DFT results

Q: What does r2SCAN+rVV10 give for La4Fe4Si5Ge3 in Cm (remark: doubtful: it includes the strain energy of another functional's geometry)?
A: The mixing enthalpy with respect to P21/m LaFeSi2 and P21/m LaFeGe2 is -14.19 meV atom⁻¹.